Calculations on Mg₄BeSi₁₀O₂₅ (space group P2/c, No. 13) with r2SCAN yield an E_f of -3.01 eV/atom.
Calculations on AlGe₂Si₂As (space group P3m1, No. 156) with r2SCAN+rVV10 yield an E_f of -0.16 eV/atom.
With r2SCAN, we obtain for Y₂Au₆Cd (space group Immm, No. 71) an E_f of -0.65 eV/atom.
With r2SCAN+rVV10, we obtain for CdI (space group R-3m, No. 166) an E_f of -0.48 eV/atom.
With r2SCAN, we obtain for Sc2WB6 (space group Pbam) an E_f of -0.74 eV/atom.
With r2SCAN, we obtain for Zn₃SiAs₂Se₂ (space group P-4m2, No. 115) an E_f of -0.54 eV/atom.
With r2SCAN, we obtain for RuSi (space group P-6m2, No. 187) an E_f of -0.52 eV/atom. When RuSi (phase not stated) is measured, the formation enthalpy is -84.098 kJ/mol.
With r2SCAN, we obtain for Sr₂Bi₂ZnTi₃O₁₂ (space group Cm, No. 8) an E_f of -2.69 eV/atom.